an O vacancy with added H and F near the interface of amorphous SiO2 on amorphous InGaZnO4 (model 2), 0.5 Å into the amorphous InGaZnO4 from interface 2 by r²SCAN (remark: one site in one model; this method missed its lab check) → bond length O-H (q = +2) 0.974 Å, oxygen–hydrogen harmonic stretching wavenumber, charge state +2 3608 cm⁻¹, anharmonic ν̃(O–H) stretch, charge state +2 3410 cm⁻¹, harmonic O–deuterium stretch wavenumber, q = +2 2627 cm⁻¹, ν_anh(O-D), charge +2 2521 cm⁻¹